Calculated properties

## W at the Σ5 (210)[001] symmetric tilt grain boundary in fcc Rh, one solute atom per 0.81 nm²
RPBE results
remark: the same calculation in r2SCAN missed its lab check
segregation energy from a substitutional site in bulk Rh (negative if bound) (most stable site): -0.06 eV